DFT results

A vacancy on the silicon sublattice in beta-Si3N4 (total magnetic moment 0 μB for q = -2 and 1 μB for q = -3) was studied in DFT-r2SCAN (remark: a lower electronic state was found; one vibration describes it poorly; such barriers missed their lab check, and real ones can be far lower), where its E_b,n (classical, CC diagram, q = -2 before capture) equals 0.01 eV. The reaction Hhfac → hfac* + H* (by O-H scission; Hhfac = hexafluoroacetylacetone (enol)) on clean Ru(0001) surface (1.01 nm² periodic slab, gas held at 10 Pa) was studied in transition-state theory on rev-vdW-DF2//r²SCAN+rVV10 (remark: this method missed its lab check on sticking probabilities; with estimated vibrations), where its log10(r_net / s⁻¹) per site at 150 °C, competing reactions neglected equals 4.2, its log10(r_net / s⁻¹) per site at 250 °C, competing reactions neglected equals 4.2, its log10(r_net / s⁻¹) per site at 350 °C, competing reactions neglected equals 4.2 and its log10(r_net / s⁻¹) per site at 450 °C, competing reactions neglected equals 4.1.